| compound | symmetry | method | result | lab value |
|---|---|---|---|---|
| TeSO4 | #9 | HSE06 hybrid DFT | theoretical minimum direct band gap 4.55 eV | - |
| Cd3BeSe4 | #121 | HSE06 hybrid DFT | theoretical minimum direct band gap 2.07 eV; theoretical Eg (with SOC) 1.93 eV | - |
| RbPbAsO4 | #11 | HSE06 hybrid DFT | theoretical minimum direct band gap 4.64 eV; theoretical Eg (with SOC) 4.45 eV | - |
| GeAs4Se7 | #164 | HSE06 hybrid DFT | theoretical minimum direct band gap 0.55 eV; theoretical Eg (with SOC) 0.47 eV | - |
| Ti3SnO8 | P2 | HSE06 hybrid DFT | theoretical minimum direct band gap 4.22 eV; ρ 5.12 g cm⁻³; energy relative to competing phases 40 meV per atom | - |
| B2CS | I-42d | HSE06 hybrid DFT | theoretical minimum direct band gap 2.21 eV | - |
| Y2TeSe2 | #71 | HSE06 hybrid DFT | theoretical minimum direct band gap 2.56 eV; theoretical Eg (with SOC) 1.96 eV | - |
| LuPO4 | #88 | HSE06 hybrid DFT | theoretical minimum direct band gap 7.88 eV; ρ 7.14 g cm⁻³; energy relative to competing phases 88 meV per atom | LuPO4 (I41/amd): band gap = 8.3 eV, density = 6.53 g/cm³ |